Computed values

| crystal | symmetry | functional | result |
|---|---|---|---|
| ErAcO$_3$ | Pnma, #62 | r2SCAN | NN Er–O separation 2.23 Å; NN Ac–O separation 2.48 Å |
| Cs$_2$LaCu$_3$F$_{12}$ | R$\bar{3}$m, #166 | r2SCAN | NN Cu–F separation 1.89 Å; NN La–F separation 2.43 Å; NN Cs–F separation 2.86 Å |
| Bi(SO$_4$)(OH) | P2$_1$/c, #14 | r2SCAN | NN H–O separation 0.97 Å; NN S–O separation 1.47 Å; NN Bi–O separation 2.22 Å |
| C$_3$H$_8$Cl$_5$N$_2$NaO$_2$Os | P$\bar{1}$, #2 | r²SCAN+rVV10 | NN O–H separation 0.97 Å; NN N–H separation 1.02 Å; NN C–H separation 1.08 Å; NN C–N separation 1.33 Å; NN Os–N separation 2.02 Å; NN H–Cl separation 2.31 Å |
| Cd2P3Cl | C2/c | r2SCAN | d$_{NN}$(P–P) 2.19 Å; NN Cd–P separation 2.54 Å; NN Cd–Cl separation 2.72 Å |
| Sr$_2$CaTeO$_6$ | R$\bar{3}$, #148 | r2SCAN | NN Te–O separation 1.93 Å; NN Ca–O separation 2.27 Å; NN Sr–O separation 2.54 Å |
| Y$_3$MgPd$_3$ | Cmcm, #63 | r2SCAN | NN Mg–Pd separation 2.66 Å; d$_{NN}$(Pd–Pd) 2.79 Å; NN Y–Pd separation 2.89 Å |
| Rb$_2$Te$_3$ | Immm, #71 | r²SCAN+rVV10 | d$_{NN}$(Te–Te) 3.07 Å; NN Rb–Te separation 3.73 Å |
| Ba$_8$PtAg$_2$ | C2/m, #12 | r2SCAN | NN Ba–Pt separation 3.11 Å; NN Ba–Ag separation 3.37 Å |
| TiNi$_9$Si$_2$ | P4/mmm, #123 | r2SCAN | d$_{NN}$(Ni–Ni) 2.44 Å; NN Ni–Si separation 2.44 Å; NN Ti–Ni separation 2.48 Å |
| Ba$_6$PtIn$_2$O | Fm$\bar{3}$m, #225 | r2SCAN | NN Ba–O separation 2.74 Å; NN Ba–Pt separation 3.04 Å; NN Ba–In separation 4.09 Å |
| C10H8B2N4F4 | C2/m | r²SCAN+rVV10 | NN C–H separation 1.08 Å; NN C–N separation 1.32 Å; NN B–F separation 1.39 Å |
| Cm$_2$BrCl$_5$ | Pm, #6 | r²SCAN+rVV10 | Cm–Cl nearest-neighbor distance 2.84 Å; Cm–Br nearest-neighbor distance 2.99 Å |
| U2Tc3Si5 | P4/mnc | r2SCAN | NN Tc–Si separation 2.46 Å; NN U–Si separation 2.91 Å |
| C10H5ClO3 | P-1 | r²SCAN+rVV10 | NN C–H separation 1.08 Å; NN C–O separation 1.22 Å; d$_{NN}$(C–C) 1.36 Å; NN C–Cl separation 1.73 Å |
| C$_{32}$H$_{30}$Ag$_2$N$_4$O$_8$ | P$\bar{1}$, #2 | r²SCAN+rVV10 | NN O–H separation 0.98 Å; NN C–H separation 1.08 Å; NN C–O separation 1.26 Å; NN C–N separation 1.34 Å; d$_{NN}$(C–C) 1.37 Å; NN Ag–N separation 2.13 Å |
| AmP$_2$O$_7$ | Pca2$_1$, #29 | r2SCAN | NN P–O separation 1.51 Å; NN Am–O separation 2.19 Å |
| K$_2$Mo$_3$As$_4$O$_{20}$ | C2/c, #15 | r2SCAN | NN As–O separation 1.64 Å; NN Mo–O separation 1.69 Å; NN K–O separation 2.66 Å |
| EuNiIn2 | Cmcm | r2SCAN | NN Ni–In separation 2.67 Å; NN Eu–Ni separation 2.94 Å |
| Tl3U2NpTe6 | C2/m | r²SCAN+rVV10 | NN Np–Te separation 3.16 Å; NN U–Te separation 3.16 Å; NN Tl–Te separation 3.44 Å |
| Zr$_3$Cu$_4$Zn$_4$ | Immm, #71 | r2SCAN | NN Cu–Zn separation 2.47 Å; NN Zr–Cu separation 2.87 Å |
| Cu$_2$TiGa | Fm$\bar{3}$m, #225 | r2SCAN | NN Cu–Ga separation 2.58 Å; NN Cu–Ti separation 2.58 Å |
| Y$_2$Pd$_3$Ge$_5$ | Ibam, #72 | r2SCAN | NN Pd–Ge separation 2.40 Å; NN Y–Ge separation 3.01 Å |
| K$_4$YPu$_3$O$_{12}$ | I4/mmm, #139 | r2SCAN | NN Pu–O separation 1.99 Å; NN Y–O separation 2.25 Å; NN K–O separation 3.01 Å |